Simulation summary

magnesium mercury sulfide Mg2HgS3 (Cmc2_1) by DD-r2SCANH with spin-orbit coupling → Eg^dir − Eg (DD-r2SCANH) 0.00 eV
magnesium beryllium arsenide MgBe2As2 (P-3m1) by DD-r2SCANH with spin-orbit coupling → Eg^dir − Eg (DD-r2SCANH) 2.09 eV
Ag2ZnBr2Cl2 (C2) by DD-r2SCANH with spin-orbit coupling → Eg^dir − Eg (DD-r2SCANH) 0.00 eV
magnesium zirconium oxide Mg2Zr5O12 (P-1) by DD-r2SCANH with spin-orbit coupling → Eg^dir − Eg (DD-r2SCANH) 0.02 eV
yttrium aluminum oxide Y4Al4O11 (P1) by DD-r2SCANH with spin-orbit coupling → Eg^dir − Eg (DD-r2SCANH) 0.23 eV
BaCa2(AsO4)2 (R-3) by DD-r2SCANH with spin-orbit coupling → Eg^dir − Eg (DD-r2SCANH) 0.06 eV
magnesium beryllium tin phosphide MgBeSn2P4 (I-4) by DD-r2SCANH with spin-orbit coupling → Eg^dir − Eg (DD-r2SCANH) 0.08 eV
zircon-type yttrium arsenate (I4_1/amd) by DD-r2SCANH with spin-orbit coupling → Eg^dir − Eg (DD-r2SCANH) 0.00 eV
ordered CdSnAs0.5P1.5 (C2) by DD-r2SCANH with spin-orbit coupling → Eg^dir − Eg (DD-r2SCANH) 0.00 eV
calcium zirconium oxide Ca2Zr7O16 (R-3) by DD-r2SCANH with spin-orbit coupling → Eg^dir − Eg (DD-r2SCANH) 0.12 eV
Ag2HgSiTeS3 (Cm) by DD-r2SCANH with spin-orbit coupling → Eg^dir − Eg (DD-r2SCANH) 0.21 eV
Sb4O5Br2 (P21/c) by DD-r2SCANH with spin-orbit coupling → Eg^dir − Eg (DD-r2SCANH) 0.54 eV